Computed values

## F- and NH-bearing amorphous Si<sub>3</sub>N<sub>4</sub>, restructured, with 3.4 HF/nm² adsorbed, removal of one surface atom as NH3(g), 1.16 nm² cell
r2SCAN+rVV10 results
remark: not checked against measurements; a rebuilt layer, which a real surface needn't reach; an upper bound; one patch of a glass that a learned potential made
removal energy (at the easiest site found, with any ligands taken from the surface): 0.76 eV

## HBr-dosed m-WO<sub>3</sub>(001), initially clean, at an uptake of 5.5 HBr nm⁻², removal of one surface atom as H2O(g), 1.08 nm² cell
RPBE//r2SCAN+rVV10 results
remark: not checked against measurements; an upper bound
removal energy (at the easiest site found, with any ligands taken from the surface): 0.68 eV

## InP(110) + 10.9 Cl/nm² (adsorbed on the bare surface), removal of one surface atom as PCl3(g), 1.47 nm² cell
r2SCAN+rVV10 results
remark: not checked against measurements; a rebuilt layer, which a real surface needn't reach; an upper bound
removal energy (at the easiest site found, with any ligands taken from the surface): 2.86 eV

## initially clean Si(111)-(2×2) adatom–rest-atom surface after adsorption of 11.7 Cl atoms per nm², removal of one surface atom as SiCl3(g), 1.53 nm² cell
RPBE//r2SCAN+rVV10 results
remark: not checked against measurements; a rebuilt layer, which a real surface needn't reach; an upper bound
removal energy (at the easiest site found, with any ligands taken from the surface): 0.81 eV

## (1-102)-oriented α-Al<sub>2</sub>O<sub>3</sub> with 6.6 HF/nm² adsorbed on a previously adsorbate-free surface, removal of one surface atom as AlF3(g), 1.22 nm² cell
r2SCAN+rVV10 results
remark: not checked against measurements; an upper bound
removal energy (at the easiest site found, with any ligands taken from the surface): 5.12 eV

## originally bare cubic-phase TaN(100) in which 5.2 N per nm² were replaced by 3 F apiece, removal of one surface atom as TaF5(g), 0.77 nm² cell
RPBE//r2SCAN+rVV10 results
remark: not checked against measurements; a rebuilt layer, which a real surface needn't reach; an upper bound; its electronic state is in doubt; r2SCAN+rVV10's magnetism here may be an artefact; the slab may be too thin; the starting surface has a lower form
removal energy (at the easiest site found, with any ligands taken from the surface): 5.54 eV

## diamond(111), with one H on each top C atom, after adsorbing 1.1 O per nm², removal of one surface atom as CO(g), 0.88 nm² cell
HSE06//r2SCAN+rVV10 results
remark: not checked against measurements; an upper bound
removal energy (at the easiest site found, with any ligands taken from the surface): 4.96 eV

## Ge(100)-(2×1), with one H on each dimer atom, after replacing 0.8 H per nm² by F, removal of one surface atom as GeF(g), 1.28 nm² cell
RPBE//r2SCAN+rVV10 results
remark: not checked against measurements; an upper bound
removal energy (at the easiest site found, with any ligands taken from the surface): 3.73 eV

## In<sub>0.5</sub>Ga<sub>0.5</sub>As(110) + 16.5 Cl/nm² (adsorbed on the bare surface), removal of one surface atom as AsCl3(g), 1.46 nm² cell
RPBE//r2SCAN+rVV10 results
remark: not checked against measurements; a rebuilt layer, which a real surface needn't reach; an upper bound; the alloy is an ordered stand-in
removal energy (at the easiest site found, with any ligands taken from the surface): 0.16 eV

## initially unpassivated iridium (111) surface with oxygen adsorbed to an areal density of 1.3 atoms/nm², removal of one surface atom as Ir(g), 0.76 nm² cell
RPBE//r2SCAN+rVV10 results
remark: not checked against measurements; an upper bound
removal energy (at the easiest site found, with any ligands taken from the surface): 7.74 eV

## initially bare ZrN(100) in which 7.2 N per nm² have been substituted by O, removal of one surface atom as NO(g), 0.84 nm² cell
rev-vdW-DF2//r2SCAN+rVV10 results
remark: not checked against measurements; an upper bound
removal energy (at the easiest site found, with any ligands taken from the surface): 9.26 eV

## fluorinated anatase TiO<sub>2</sub>(001) (F_term = 4.7 nm⁻²) after exchanging 1.6 O nm⁻² for 2 F each, removal of one surface atom as TiF4(g), 1.28 nm² cell
HSE06//r2SCAN+rVV10 results
remark: not checked against measurements; a rebuilt layer, which a real surface needn't reach; an upper bound
removal energy (at the easiest site found, with any ligands taken from the surface): 4.12 eV

## initially bare 4H-SiC(11-20), after adsorbing 7.5 HF per nm², removal of one surface atom as SiF(g), 1.07 nm² cell
rev-vdW-DF2//r2SCAN+rVV10 results
remark: not checked against measurements; an upper bound
removal energy (at the easiest site found, with any ligands taken from the surface): 8.71 eV

## initially bare Cu2O(111), after replacing 4.8 O per nm² by 2 Cl each, removal of one surface atom as CuCl(g), 1.24 nm² cell
rev-vdW-DF2//r2SCAN+rVV10 results
remark: not checked against measurements; a rebuilt layer, which a real surface needn't reach; an upper bound
removal energy (at the easiest site found, with any ligands taken from the surface): 2.79 eV